Calculations on NiCo3Lu2Si4 (I2_12_12_1, no. 24) with hybrid DFT (HSE06) (remark: doubtful: it includes the strain energy of another functional's geometry) yield an energy relative to the C222 order of 0.853 meV/atom.

Calculations on Hg2CdMg2Te5 (C222_1, no. 20) with hybrid DFT (HSE06) yield an energy relative to the C222 order of -0.003 meV/atom.

Calculations on Au2PdNi3Ta2 (Ibam, no. 72) (ordered Ibam structure with 50% unlike-atom pairs) with vdW-DF2 (remark: doubtful: it includes the strain energy of another functional's geometry) yield an energy relative to the C222 order of -6.283 meV/atom.